| formula | case | theory | remark | result |
|---|---|---|---|---|
| Ru(CH3CH(CH2)CH3)Cl3/RuAl(110) (Al/Ru-terminated) | - | rev-vdW-DF2 | - | d_C–H of the adsorbed species 1.23 Å; longest C-C bond length in the adsorbate 1.54 Å; maximum Ru–Cl bond distance in the adsorbate 2.48 Å |
| SiH3CH3* on Ni/Si-terminated NiSi(111) bearing 1.9 pre-adsorbed 1-dimethylamino-2-propoxide (dmap) ligands per nm² | 1.54 nm² cell, dmap: 1-dimethylamino-2-propoxide | rev-vdW-DF2 | an adsorbed state may be short-lived; the layer has a lower arrangement that the search missed | d_C–H of the adsorbed species 1.10 Å; d_C–Si of the adsorbed species 1.87 Å; d_Si–H of the adsorbed species 1.50 Å |